With DFT (LDA), we obtain for H_{O} in cubic antiperovskite Ca3GeO (Pm-3m, #221) (on 1 of 7 sublattice sites) (remark: doubtful: it includes the strain energy of another functional's geometry) an energy of substitution of 6.74 eV.